First-principles data

[PW91] MnFeIn4O8 (space group F-43m) (remark: not the ground state; doubtful): density of states within about 0.4 eV of the Fermi energy = 0.226 states/eV per atom, electron spin polarization in an energy window around E_F = -90.23 %
[PBE] NaSbSTe (space group Pmm2), at 2 GPa (remark: doubtful): density of states within about 0.4 eV of the Fermi energy = 0.218 states/eV per atom
[LAK] ZrGe (space group Cmcm): density of states within about 0.4 eV of the Fermi energy = 0.320 states/eV per atom
[PBEsol] GaB₅P₃As₃ (space group P3m1), +0.5% uniaxial strain along [0001]: density of states within about 0.4 eV of the Fermi energy = 0.168 states/eV per atom
[PBE] Zn₂Li (space group P6₃/mmc), on the lattice of MgZn2 (remark: doubtful): density of states within about 0.4 eV of the Fermi energy = 0.293 states/eV per atom
[revTPSS] Nb₃TaO₈ (space group Pmmm), +2% biaxial strain in the (010) plane: density of states within about 0.4 eV of the Fermi energy = 0.498 states/eV per atom
[PBE] Al₆Ni₅Co (space group P2/m), -2.4% biaxial strain in the (001) plane, other dimensions held: density of states within about 0.4 eV of the Fermi energy = 0.480 states/eV per atom, electron spin polarization in an energy window around E_F = -0.56 %, largest local magnetic moment (spin contribution) = 0.213 μ_B, E(ε) − E(0) = 17.54 meV per atom, mean biaxial stress (tension positive) = -10.06 GPa
[r2SCAN+D3(BJ)] Pt₃TiSe₈ (space group C2/m), +2.4% biaxial strain in the (100) plane, other dimensions held: density of states within about 0.4 eV of the Fermi energy = 0.263 states/eV per atom, E(ε) − E(0) = 13.73 meV per atom, mean biaxial stress (tension positive) = 4.138 GPa
[PBE+D3(BJ)] W₃NbS₄Se₄ (space group Pm) (remark: doubtful): density of states within about 0.4 eV of the Fermi energy = 0.246 states/eV per atom
[r2SCAN] W2TiVO8 (space group Immm), -1.2% biaxial strain in the (001) plane (remark: not the ground state): density of states within about 0.4 eV of the Fermi energy = 0.275 states/eV per atom, electron spin polarization in an energy window around E_F = 44.12 %, largest local magnetic moment (spin contribution) = 1.473 μ_B
[PBE] orthorhombic SRO: density of states within about 0.4 eV of the Fermi energy = 0.832 states/eV per atom
[PBE] AlMo₂Zr₃N₆ (space group P3m1): density of states within about 0.4 eV of the Fermi energy = 0.356 states/eV per atom